Calculated properties

crystal  space group  theory  result
Si2TiS3Se3  P3m1  rVV10  lowest optical phonon frequency at Γ (imaginary shown as negative) 24.99 cm⁻¹
Ga₃AlN₂Sb₂  R3m  DFT-r2SCAN  lowest optical phonon frequency at Γ (imaginary shown as negative) -33.29 cm⁻¹
BaCdOSe  P6₃mc  DFT-r2SCAN  lowest optical phonon frequency at Γ (imaginary shown as negative) 41.94 cm⁻¹; average ε_∞ 4.937; directionally averaged long-wavelength refractive index 2.222; linear birefringence (e-ray index minus o-ray index) -0.218
ScHfAuZn  P4mm  DFT-PBEsol  lowest optical phonon frequency at Γ (imaginary shown as negative) 87.27 cm⁻¹